Task: estimate the HSE06 result for triclinic dipotassium dimolybdate (K$_{2}$Mo$_{2}$O$_{7}$) (space group P$\bar{1}$).
Answer: computed bandgap 4.87 eV

Task: estimate the HSE06 result for GdHoCu2O4 (space group P-3m1) (remark: 4f levels left out).
Answer: computed bandgap 3.93 eV

Q: What does r2SCAN give for tetragonal Hf$_{3}$ZrRh$_{2}$ (space group P4mm)?
A: The computed bandgap is 0.00 eV.

Q: What does HSE06 give for Sr3Al2HfO8 (space group P-3m1)?
A: The computed bandgap is 5.22 eV.

Task: estimate the HSE06 result for cubic Ra$_{2}$ScNpO$_{6}$ (space group Fm$\bar{3}$m).
Answer: computed bandgap 2.98 eV

Task: estimate the HSE06 result for orthorhombic silver fluoborate (AgBF$_{4}$) (space group Cmcm).
Answer: computed bandgap 5.32 eV

Task: estimate the HSE06 result for Ag4NiTeO6 (space group P-1).
Answer: computed bandgap 1.47 eV

Q: What does HSE06 give for triclinic AgSb (space group P$\bar{1}$)?
A: The computed bandgap is 0.00 eV.

Task: estimate the r2SCAN result for Y4RhPt3 (space group Pmm2).
Answer: computed bandgap 0.00 eV

Task: estimate the HSE06 result for triclinic C$_{36}$H$_{30}$N$_{4}$ (space group P$\bar{1}$).
Answer: computed bandgap 1.03 eV

Task: estimate the HSE06 result for AgSnO(PO4) (space group C2/c, #15).
Answer: computed bandgap 3.19 eV

Q: What does HSE06 give for orthorhombic iron palladium (FePd) (space group Pmma)?
A: The computed bandgap is 0.00 eV.